Y₃GaO₆ (space group Ia3̄, no. 206); r2SCAN meta-GGA; bulk modulus: 153 GPa
Ti₅Nb₅Ge₆ (space group Amm2, no. 38); r2SCAN meta-GGA; bulk modulus: 152 GPa
CsK₂Cu₃As₂ (space group R3̄m, no. 166); r2SCAN meta-GGA; bulk modulus: 26 GPa
YRh₂Ge₂ (space group I4/mmm, no. 139); DFT (PBEsol); bulk modulus: 149 GPa
Zr2Hg3In3 (space group P4mm); r2SCAN+rVV10; bulk modulus: 97 GPa
cubic NbC; DFT (PBEsol); bulk modulus: 322 GPa [expt.: bulk modulus 296 GPa]
ThTcBr (space group R3̄m, no. 166); r2SCAN+rVV10; bulk modulus: 44 GPa
Sm2(CN2)3 (space group R-3c); r2SCAN meta-GGA; bulk modulus: 80 GPa